Formula  Case  Functional  Remark  Result
clean Si(100)-p(2×2) with buckled dimers  band of the rock of CH3 bonded to N (the 3rd highest in wavenumber of 3 such; 2 modes per cell) at the reacting site after the step SiMe3(NMe2) → SiMe3* + NMe2*, 1.2 nm² cell  r2SCAN+rVV10  not checked against measurements; this method's intensities are noisy on Si and Ge, and weak ones by twofold or more; the product may have lower forms  infrared intensity I⊥ (per cell, field perpendicular to the surface plane) 1.0 km/mol
alpha-cristobalite SiO2 (101) surface carrying 4.9 × 10¹⁴ single silanols/cm²  band of the Si-O stretch of OH bonded to Si (mixed with the motion of the slab's own bonds; the 3rd highest in wavenumber of 3 such; one mode per cell) at the reacting site after the step O-H* + Si(nPr)(OMe)3 → O-Si(nPr)(OMe)2* + MeOH, 1.6 nm² cell  GGA-PBEsol  not checked against measurements; the product may have lower forms; rough, from few k-points  IR intensity per cell summed over both in-plane directions 130 km/mol